Calculated properties

Ti2ZrHfO8 (P422, tetragonal), -1.5% uniaxial strain along [110] / r2SCAN meta-GGA / energy difference ΔE with respect to the unstrained lattice 1.526 meV/atom / uniaxial stress σ (positive in tension) -2.927 GPa
GeSi5 (Pm, monoclinic), +2.4% shear strain between [010] and [001] / Tersoff (force field) / energy difference ΔE with respect to the unstrained lattice 1.737 meV/atom / tangential stress 1.137 GPa
ScTaNb2Mn2 (Imm2), -3% biaxial strain in the (001) plane, other dimensions held / SevenNet-0 (machine-learned potential) / energy difference ΔE with respect to the unstrained lattice 37.71 meV/atom / mean biaxial stress (tension positive) -12.98 GPa
Nb2ZrHfO8 (Pm, monoclinic), +0.75% uniaxial strain along [001] / DFT (PBEsol) / energy difference ΔE with respect to the unstrained lattice 0.226 meV/atom / uniaxial stress σ (positive in tension) 1.219 GPa